Compound & System & Method & Remark & Result \\
\hline
tungsten (110) surface with an ordered (2×1) oxygen adlayer in three-fold hollows at half-monolayer coverage & reaction HfCl4 → HfCl3* + Cl* at a full inhibitor layer of (dimethylamino)trimethylsilane (bound by SiMe3(NMe2) → SiC3H9* + C2H6N*; 1.2 per nm²), less one molecule per cell,, supercell area of 1.70 nm² & rev-vdW-DF2//r²SCAN+rVV10 & not checked against measurements & transition-state energy (relative to the separated reactants) -1.78 eV; activation barrier (from the adsorbed state) 0.05 eV; reaction energy (from the separated reactants to the adsorbed products) -1.84 eV \\
bare TiN(100) slab & reaction SiH3(NSi2H6) → SiH3* + NSi2H6* at a full inhibitor layer of butanethiol (bound by BuSH → C4H9S* + ½ H2; 5.6 per nm²), supercell area of 1.78 nm² & r²SCAN+rVV10 & not checked against measurements; from a constrained structure, not a true saddle; the inhibitors move aside, over an unknown barrier; the reference layer relaxed to a lower form & transition-state energy (relative to the separated reactants) 4.25 eV; activation barrier (from the adsorbed state) 4.57 eV; shift of the transition-state energy by the inhibitor (inhibited less uninhibited surface, each at its best site) 6.11 eV \\
bare Co(0001) & reaction Hf(NMe2)4 → C8H23HfN4* + H* (by C-H scission; Hf(NMe2)4 = tetrakis(dimethylamido)hafnium) at a full inhibitor layer of butylphosphonic acid (bound by BuPO3H2 → PC4H10O3* + ½ H2; 5.4 per nm²), 1.47 nm² cell & r²SCAN+rVV10 & not checked against measurements; a surface atom is drawn up, over an unknown barrier; from a constrained structure, not a true saddle & transition-state energy (relative to the separated reactants) 5.59 eV; activation barrier (from the adsorbed state) 6.17 eV \\
bare Cu(111) & reaction [C4H9S]* + SiH2(NEt2)2 → NEt2* + [C4H9S]SiH2(NEt2) (SiH2(NEt2)2 = bis(diethylamino)silane) at a full inhibitor layer of butanethiol (bound by BuSH → C4H9S* + ½ H2; 6.1 per nm²), less one molecule per cell,, 1.48 nm² cell & r²SCAN+rVV10 & not checked against measurements; from a constrained structure, not a true saddle & transition-state energy (relative to the separated reactants) 3.02 eV; activation barrier (from the adsorbed state) 3.70 eV \\
amorphous HfO$_{2}$ bearing 6.7 fluorine atoms per square nanometer & reaction Ru(tmm)(CO)3 → Ru(tmm)(CO)2* + CO (Ru(tmm)(CO)3 = tricarbonyl(trimethylenemethane)ruthenium) at a full inhibitor layer of butanethiol (bound by BuSH + F* → C4H9S* + HF; 4.2 per nm²), supercell area of 1.19 nm² & optB88-vdW//r²SCAN+rVV10 & not checked against measurements; a higher saddle may lie on the way; a surface atom is drawn up, over an unknown barrier; an unconfirmed saddle; one patch of a glass that a learned potential made; the slab has a lower form & transition-state energy (relative to the separated reactants) 2.12 eV; activation barrier (from the adsorbed state) 3.00 eV; shift of the transition-state energy by the inhibitor (inhibited less uninhibited surface, each at its best site) 1.55 eV \\
amorphous SiO$_{2}$ with 4.1 OH/nm² & reaction Co(CO)3(NO) → Co(CO)2(NO)* + CO at a full inhibitor layer of (dimethylamino)trimethylsilane (bound by SiMe3(NMe2) + H* → SiC3H9* + C2H7N; 2.8 per nm²), supercell area of 1.45 nm² & optB88-vdW//r²SCAN+rVV10 & not checked against measurements; one patch of a glass that a learned potential made; the slab has a lower form & transition-state energy (relative to the separated reactants) 0.90 eV; activation barrier (from the adsorbed state) 1.54 eV; shift of the transition-state energy by the inhibitor (inhibited less uninhibited surface, each at its best site) 0.33 eV; reaction energy (from the separated reactants to the adsorbed products) 0.89 eV; reaction energy (from the separated reactants to the separated products) 1.05 eV \\
clean (0001) facet of Ru & reaction C3H8N* + H2O → NMe3 + OH* at a full inhibitor layer of trimethylamine (bound by NMe3 → C3H8N* + ½ H2; 3.2 per nm²), supercell area of 1.57 nm² & RPBE//r²SCAN+rVV10 & r2SCAN+rVV10 missed its lab check on layers' densities and losses & transition-state energy (relative to the separated reactants) 1.08 eV; reaction energy (from the separated reactants to the adsorbed products) 0.13 eV; reaction energy (from the separated reactants to the separated products) -0.62 eV; reaction energy (from the separated reactants to the separated products, with the surface annealed) -0.89 eV; desorption energy of the gaseous product -0.75 eV \\
hydroxylated (0001) surface of hexagonal La$_{2}$O$_{3}$ with 10.0 OH groups per nm² & reaction O-H* + MoCl5 → O-MoCl4* + HCl at a full inhibitor layer of butanethiol (bound by BuSH + OH* → C4H9S* + H2O; 5.8 per nm²), supercell area of 1.20 nm² & HSE06-D3(BJ)//r²SCAN+rVV10 & not checked against measurements; from a constrained structure, not a true saddle; the slab has a lower form; the surface has many forms, and lower ones may exist & transition-state energy (relative to the separated reactants) 3.63 eV; shift of the transition-state energy by the inhibitor (inhibited less uninhibited surface, each at its best site) 7.85 eV \\
clean (110) facet of Mo & reaction [C5H14NSi]* + Si(OH)(OtBu)3 → OH* + [C5H14NSi]Si(OtBu)3* (Si(OH)(OtBu)3 = tris(tert-butoxy)(hydroxy)silane) at a full inhibitor layer of (dimethylamino)trimethylsilane (bound by SiMe3(NMe2) → SiC5H14N* + ½ H2; 2.0 per nm²), supercell area of 1.54 nm² & r²SCAN+rVV10 & not checked against measurements; from a constrained structure, not a true saddle & transition-state energy (relative to the separated reactants) 3.07 eV; activation barrier (from the adsorbed state) 3.82 eV \\
amorphous Al$_{2}$O$_{3}$ with 7.2 OH/nm² & reaction O-H* + MoCl5 → O-MoCl4* + HCl at a full inhibitor layer of pinacolborane (bound by HBpin + H* → BC6H12O2* + H2; 2.7 per nm²), less one molecule per cell,, supercell area of 1.11 nm² & optB88-vdW//r²SCAN+rVV10 & not checked against measurements; one patch of a glass that a learned potential made; the slab has a lower form & transition-state energy (relative to the separated reactants) -0.27 eV; activation barrier (from the adsorbed state) 1.13 eV; shift of the transition-state energy by the inhibitor (inhibited less uninhibited surface, each at its best site) 0.96 eV; reaction energy (from the separated reactants to the adsorbed products) -1.14 eV; reaction energy (from the separated reactants to the separated products) -1.35 eV \\
clean (111) facet of Pt & reaction Ru(chd)(CO)3 → Ru(chd)(CO)2* + CO* (Ru(chd)(CO)3 = tricarbonyl(1,3-cyclohexadiene)ruthenium), supercell area of 1.07 nm² & optB88-vdW//r²SCAN+rVV10 & r2SCAN+rVV10 missed its lab check on barriers; a higher saddle may lie on the way; an unconfirmed saddle; its electronic state is in doubt & transition-state energy (relative to the separated reactants) -2.37 eV \\
bare NiSi(010), in the setting Pnma, whose b is the shortest axis & reaction [C4H9S]* + Hf(NMe2)4 → NMe2* + [C4H9S]Hf(NMe2)3 (Hf(NMe2)4 = tetrakis(dimethylamido)hafnium) at a full inhibitor layer of butanethiol (bound by BuSH → C4H9S* + H*; 4.4 per nm²), less one molecule per cell,, 1.13 nm² cell & rev-vdW-DF2//r²SCAN+rVV10 & not checked against measurements; from a constrained structure, not a true saddle; the reference layer relaxed to a lower form; the slab has a lower form & transition-state energy (relative to the separated reactants) 1.69 eV \\